DFT results

formula  system  theory  remark  ¹⁴N nuclear quadrupole coupling constant [MHz]  Voronoi atomic spin population ρ [electrons]
β-silicon nitride  complex formed by a vacancy on the N sublattice and substitutional B on the Si site, charge -1, spin 1/2, on the N site with 3 Si at a mean 1.73 Å, about Cs symmetry, nucleus: N with 3 Si at 1.70 to 1.83 Å, 1.83 Å from the atom with the most spin  r2SCAN on HSE06 geometries  this charge is never the stable one  -2.24  0.088
hexagonal gallium nitride  substitutional Na on the Ga site, charge +1, spin 3/2, about C3v symmetry, nucleus: N with 3 Ga at 1.94 to 1.96 Å and 1 Na at 2.23 Å, with the most spin, mean of 3 alike  r2SCAN on HSE06 geometries  -  3.04  0.664